Computed values

With r²SCAN+rVV10, we obtain for one Mn adatom on strained Au(111) (ε_xx = ε_yy = +3%) an energy change on exchange with a top-layer atom of -0.547 eV.
Calculations on interstitial N next to a vacancy of W in Al5W (P6322) with PBEsol + defect scattering theory (remark: not checked against measurements; only the initial slope, as a whole at.% may add far less) yield an orientationally averaged specific residual resistivity (dilute limit) of 111 μΩ cm per at.%.
Calculations on self-trapped holes (a peroxide at charge +2) in amorphous In-Ga oxide (In:Ga = 1:5) (Fermi level at the conduction band minimum, against the perfect film) with HSE06 (relaxed in HSE06) (remark: a learned potential made the glass; not checked against measurements, and a related check on crystals missed) yield a standard deviation of formation energies over sites, Fermi level at the valence band edge, charge state +2 of 0.32 eV and a standard deviation of formation energies over sites, Fermi level at the valence band edge, charge state +1 of 0.12 eV.
With r²SCAN+rVV10, we obtain for the band of the Si-O stretch of OH bonded to Hf and Si (one mode per cell) at the reacting site after the step O-Hf(OMe)3* + H2S → O-Hf(OMe)2(SH)* + MeOH (earlier: Hf(OMe)4 monomer binds at O-H and loses OMe as MeOH) on α-cristobalite SiO2(101) with 4.9 single silanols per nm² (1.6 nm² cell) (remark: not checked against measurements; the product may have lower forms; less sure, as it couples to atoms that were held) an absolute IR intensity A per cell (E-field perpendicular to the surface) of 17 km/mol.
With DFT-PBEsol, we obtain for monoclinic ZrO2, space group P21/c, with Mg on 6.25% and Mo on 6.25% of cation sites (stress-free, one quasi-random Zr28Mg2Mo2O64 cell) a mean static dielectric constant at fixed strain of 22.5, a minimum principal static dielectric constant (clamped, constant strain) of 17.9, an intermediate principal static dielectric constant at constant strain of 23.8 and an ε_max^S (static, largest principal value) of 25.7.
With r²SCAN+rVV10, we obtain for an unsupported (100) nanosheet comprising 6 cationic layers of orthorhombic Pbcn-ZrO2 (indexed on a 5.0 × 5.6 × 5.2 Å cell, bare) (remark: not checked against measurements; the Pbcn crystal isn't quite a minimum; it may have no barrier to the lower form; only metastable) a surface stress f along the 5.18 Å cell axis (f > 0 for tension) of 2.60 N/m, a surface stress perpendicular to the 5.18 Å cell edge (tensile positive) of 8.61 N/m and a magnitude of the surface shear stress along the 5.18 Å cell edge of 2.34 N/m.
Calculations on the F–Si complex (F_C–Si_C) in 4H-carborundum (4H polytype, charge +1, on the C site with 4 Si at 1.89 Å) with DFT-r2SCAN (remark: such values missed their lab check; the frozen core may make Si's shifts 10 to 20% too large) yield a Si 2p XPS binding energy shift from the pristine host (initial-state approximation, one atom 3.7 Å away from the defect center) of -0.20 eV, a Si 2p XPS binding energy shift from the pristine host (initial-state approximation, one atom 4.1 Å away from the defect center) of 0.47 eV and a Si 2p XPS binding energy shift from the pristine host (initial-state approximation, one atom 4.9 Å away from the defect center) of 0.57 eV.
Calculations on gaseous IrH(CO)4 (name: tetracarbonylhydridoiridium) with binary-encounter-Bethe (BEB) theory on G0W0 levels//ωB97X-D3(BJ) (remark: not checked against measurements) yield a total electron ionization cross section at 70 eV of 17.9 Å², a total electron ionization cross section at 100 eV of 18.1 Å², a total electron ionization cross section at 200 eV of 15.2 Å², a total electron ionization cross section at 500 eV of 9.37 Å² and a total electron ionization cross section at 1000 eV of 5.80 Å².
Calculations on one impact of a neutral 25 eV Ar atom on pristine Ge(100) in the p(2×2) asymmetric-dimer structure (incident along the normal, aimed at a point 0.1 Å from the highest Ge atom, on a line that passes 0.10 Å from Ge at the top and 1.87 Å from Ge 1.6 Å below the top, slab at 0 K) with r²SCAN molecular dynamics (remark: not checked against measurements; the slab is thin for this impact; one trajectory, not a mean) yield a final kinetic energy of the scattered Ar atom of 1.89 eV, an E_f/E_i of the scattered Ar of 7.6 %, an Ar reflection angle (from the surface normal) of 19 degrees and an angle between the incoming and outgoing velocity vectors of the reflected argon of 161 degrees.
Calculations on vacancy-trapped bromine in elemental tantalum (Im-3m) (Br next to 11 Ta, including the vacancy's formation, Br taken from HBr with release of H2) with DFT-r2SCAN (remark: not checked against measurements) yield a heat of solution without zero-point correction of 2.57 eV and an E_sol (with ZPE) of 2.56 eV.
With DFT-PBEsol, we obtain for bcc Mo Σ9 (114)[1-10] symmetric tilt grain boundary, Re diffusion (remark: the same calculation in r2SCAN missed its lab check) a total activation energy for diffusion along [1-10] of 2.62 eV, a total activation energy for diffusion along [22-1] of 2.74 eV, a minimum activation energy over directions, referenced to bulk diffusion of -1.70 eV and an activation enthalpy of s·δ·D_gb relative to volume diffusion, lowest-energy direction of -2.23 eV.
Calculations on the etch step (*Ge)(*Si)(*SiH)Ge(OH) + H2O(g) + H2O(g) → (*Si)(*SiH)Ge(OH)2 + *GeH + H2O(g) (H2O breaking the Ge-Ge back bond, with a second H2O as the proton's relay) on dimerized Si0.5Ge0.5(100)-(2×1) with all dimer atoms singly capped by hydrogen (at the Ge that starts bonded to O at 1.81, Si at 2.40, Si at 2.47 and Ge at 2.45 Å, whose 2.45 Å bond breaks, 1.22 nm² cell) with r²SCAN+rVV10 (remark: this method missed its lab check on barriers; one random arrangement of the alloy) yield an E(TS) − E(adsorbed reactants) of 2.04 eV, a transition-state energy relative to the separated reactants of 1.01 eV and an E_a,rev (from adsorbed products) of 1.00 eV.
Calculations on an Nb atom inserted into amorphous Ta39Al14N47 (relaxed from the largest voids, mean over sites) with PBEsol on r²SCAN geometries (remark: the same calculation in r2SCAN missed its lab check; a learned potential made the glass; single hops understate the barrier to diffusion) yield an energy barrier of the most facile single hop of 1.82 eV and a saddle-point energy of the lowest-barrier hop relative to bulk Nb of 2.45 eV.
With HISS, we obtain for O_i near the SiO2/4H-SiC(11-20) interface (7.4 Å into the 4H-SiC from interface 2, bonded to 1 C + 2 Si at charge +2, bonded to 4 Si at charge -2) (remark: one site in one model; the same calculation in HSE06 missed its lab check) a position of the +1/0 charge transition level relative to the valence-band maximum of 4H-SiC of 0.64 eV.
With DFT-HSE06, we obtain for an added F atom (bonded to 3 Al at 1.77 to 1.95 Å; 0.5 Å into the amorphous Al2O3 from the interface) at an O vacancy with added 2 F (charge 0; 0.9 Å into the amorphous Al2O3 from the interface) in a stack of a-Al2O3 on (-201)-oriented β-Ga2O3 (remark: one small model of the interface; the glass has partly ordered) a ground-state intrinsic atomic orbital charge q_IAO of F of -0.46 e.
Calculations on SiH3CH3 on the Ni-terminated (100) surface of δ-Ni2Si (axes b < a < c) bearing 7.6 CH3 species per nm² (1.05 nm² cell) with optB88-vdW//rev-vdW-DF2 (remark: a rough estimate, and no saddle) yield an adlayer penetration energy, referenced to the gas-phase molecule of 0.86 eV.
With LAK on r²SCAN geometries, we obtain for an In atom (with a share of the trapped electrons; neighbours O at 2.11, 2.12, 2.21, 2.48 and 2.48 Å; nearest metal In at 3.02 Å; 4.49 Å from the defect) at an O vacancy holding one H (charge -1; as H on metal; the missing O was bonded to 2 In, 1 Ga and 1 Zn; nearest metals Zn at 1.8 Å, Ga at 2.0 Å, In at 2.2 Å, In at 2.6 Å and In at 3.3 Å) in amorphous multicomponent oxide with In, Ga and Zn cations in a mole ratio of 3:2:1 (remark: such values missed their lab check, which had only other elements; a learned potential made the glass; it may ionize in a larger cell; metals trap two of the electrons, and in HSE06 such forms are almost never as stable as charge +1; includes a lasting rearrangement of the glass; the sign means little, as η is near 1) a ¹¹⁵In NQCC (C_Q) of 184 MHz and an electric-field-gradient (EFG) asymmetry η of 0.94.
Calculations on a B-on-Se substitution in Zn3MgSe4 (P-43m) (an ordered alloy) with DFT-HSE06 yield an emission bandwidth at 300 K for electron capture by a center of charge 0 of 0.43 eV.
With optB88-vdW//rev-vdW-DF2, we obtain for CH3CHOH on Ru(0001) with 4.9 preadsorbed C2H5 per nm² (1.02 nm² cell) (remark: the same calculation in rev-vdW-DF2 missed its lab check on clean surfaces; the layer has a lower arrangement that the search missed; the search may have missed a lower arrangement of the layer) a ΔE_form with CH4, H2O and H2 gases as the energy reference of 1.73 eV and a change in adsorption energy relative to the clean surface (positive = weaker binding) of 0.48 eV.
With r²SCAN molecular dynamics, we obtain for the recoil ejection of Al(OH) from the surface of hydroxylated α-Al2O3(0001), with 5.1 terminal OH and 5.1 bridging OH per nm² (kick along the outward normal to the group Al(OH) as a whole, which has 3 Al-O bonds to the surface and whose Al lies 2.31 Å below the highest atom, 1.37 nm² cell at 0 K) (remark: not checked against measurements) an estimated outward kinetic energy of the ejected Al(OH) after a recoil of 14.98 eV of 0.39 eV and an estimated outward kinetic energy of the ejected Al(OH) after a recoil of 15.8 eV of 1.34 eV.
With r²SCAN+rVV10, we obtain for wurtzite Al0.67Sc0.33N with As on 8.33% of the anion sites (stress-free, one quasi-random Al32Sc16N44As4 cell, uniform polarization reversal through the layered hexagonal structure) (remark: not checked against measurements) an energy barrier to polarisation reversal, ΔE_b of 208.4 meV per formula unit, an energy of the switched state referenced to the as-built state, dopants staying on the same sites of 8.9 meV per formula unit and a P_s along c (ΔP/2) of 105.7 μC cm⁻².
Calculations on an O atom (bonded to 2 In and 2 Zn; 3.74 Å from the defect) at interstitial H (charge -1; as a hydroxyl; nearest metals Zn at 2.5 Å, In at 2.7 Å, In at 2.8 Å, In at 3.0 Å and Zn at 3.1 Å) in amorphous multicomponent oxide with In, Ga and Zn cations in a mole ratio of 2:1:2 with LAK on r²SCAN geometries (remark: such values missed their lab check; a learned potential made the glass; metals trap two of the electrons, and in HSE06 such forms are almost never as stable as charge +1; includes a lasting rearrangement of the glass) yield an electric quadrupole coupling constant C_Q of the O-17 nucleus of 2.40 MHz.
With LC-ωPBE-D3(BJ)/SMD//B3LYP-D4, we obtain for Al–N bond cleavage in AlF2(H2O)-NHAl(OH)2(H2O) (a cluster model of AlN) by HCl in aqueous solution (3 further explicit waters, etchant at 1 mol/L, its parts already together, a path on which the metal first binds the new group) (remark: this method missed its lab check; the change with temperature is unreliable; the metal has fewer neighbors than in many solids, so may react far more easily than its film; the metal may hold too few waters; ωB97M-V's barriers on metals are below measured ones; forms with a further bridge, which can be much lower, were left out) a base-10 logarithm of the per-bond Eyring rate in s⁻¹ at 80 °C and a pre-associated etchant concentration of 1 mol L⁻¹ of 2.1.
Calculations on cobalt segregated at the Cu(111)∥Al-terminated wz-AlN(0001) coincidence interface (one solute atom per 0.72 nm², matched at 13:9 surface cells, rotated by 13.9°, AlN strained by -2.2% and -2.2%) with RPBE (remark: the same calculation in r2SCAN missed its lab check; an idealized interface, with no sites tried inside the AlN; the host has moments that may be an artifact; the conductor would break within itself first) yield an effect of solute on work of separation, per solute atom, Rice-Wang (positive = cohesion-enhancing, negative = embrittling), Cu-side fracture surface carrying the solute of 0.09 eV.